Simulation summary

Q: What does r2SCAN give for CaIr$_{2}$O$_{5}$ (calcium iridium oxide) in P2$_{1}$/m, #11 (remark: the magnetic order is undecided)?
A: The net magnetic moment μ is 0.00 Bohr magnetons per atom.

Task: estimate the r2SCAN result for Cr$_{2}$Si (chromium silicide) in Pmmn, #59.
Answer: net magnetic moment μ 0.00 Bohr magnetons per atom

Q: What does r2SCAN give for RaZrO$_{3}$ (radium zirconium oxide) in Pm$\bar{3}$m, #221?
A: The net magnetic moment μ is 0.00 Bohr magnetons per atom.

Q: What does r2SCAN give for CuO$_{6}$S$_{2}$Sr in P$\bar{1}$, #2?
A: The net magnetic moment μ is 0.00 Bohr magnetons per atom.